Within HSE06, AgP2O6 (space group Cmcm) is found to have a calculated Eg (direct) of 2.46 eV.